Calculated properties

Crystal & System & Theory & Remark & O K-edge XAS peak cross-section (1st of 3 peaks) [Mb] & X-ray absorption cross-section σ at the 2nd of 3 O K-edge peaks [Mb] & O K-edge XAS peak height (absolute cross section, 3rd of 3 peaks) [Mb] \\
\hline
InGaZnO4 in a low-density amorphous state at 4.75 g/cm³ & O atom (neighbours Zn at 1.87 Å (which has 3 O), Zn at 1.95 Å (4 O), Ga at 2.04 Å (3 O); 2.96 Å from the defect) at an O vacancy (charge 0; the missing O was bonded to 1 In and 2 Ga; nearest metals Ga at 1.5 Å, In at 1.9 Å, Ga at 2.7 Å, Zn at 3.2 Å and Zn at 3.3 Å), 1 eV smearing, energy calibration from the experimental ZnO peak position & LAK with a full core hole on r²SCAN geometries & not checked against measurements; a learned potential made the glass & 0.90 & 0.89 & 0.76 \\